Simulation summary

(0001)-oriented BaPb3O4 surface (P-3m1, No. 164) | r2SCAN meta-GGA (remark: on (0001), next to Ba, O and Pb) | energy of H2's fragments side by side in r2SCAN: 0.25 eV